Crystal & Space group & Functional & Result \\
\hline
Ca$_3$Au$_3$PSb$_2$ & P$\bar{6}$2m, #189 & r2SCAN meta-GGA & ρ 7.948 g/cm3; avg. NN distance r$_{NN}$ 2.828 Å; a 7.315 Å; c-axis lattice parameter 4.443 Å; avg. distance from Au to its 12 NNs 3.155 Å \\
Ni$_4$In$_6$BiSb & Amm2, #38 & r2SCAN meta-GGA & ρ 9.184 g/cm3; avg. NN distance r$_{NN}$ 2.718 Å; a 5.489 Å; b 8.987 Å; c-axis lattice parameter 9.195 Å; avg. distance from Bi to its 15 NNs 3.214 Å \\